First-principles data

According to HSE06, a neutral N interstitial in Ba2MgSbO6 (Fm-3m) (30-atom cell) has a density of states within about 0.4 eV of the Fermi energy of 0.001 states/eV per atom.